Calculated properties

formula, symmetry, functional, result
2H-LiNbSe2, -, HSE06, calculated minimum direct band gap 1.67 eV
PbHf2O5, "Amm2, No. 38", HSE06, calculated minimum direct band gap 4.23 eV; calculated density 9.44 g/cm³; energy relative to the most stable decomposition products 70 meV atom⁻¹